Simulation summary

According to r2SCAN+rVV10, the reaction O-H* + O-SiH3* → (O)2SiH2* + H2 (later ligand exchange; following O-H* + SiH3(NiPr2) → O-SiH3* + HNiPr2; the grafted Si is bonded to one O of the surface) on α-cristobalite SiO2(101) surface with 4.9 single silanol groups/nm² (in-plane supercell area of 1.63 nm²) has a highest occupied level of the slab relative to the vacuum level before the reaction of -8.12 eV, a vacuum-referenced LUMO level of the slab prior to the reaction of -1.52 eV and an out-of-plane dipole moment change per cell from the starting surface to the transition state (outward positive) of -0.14 e Å.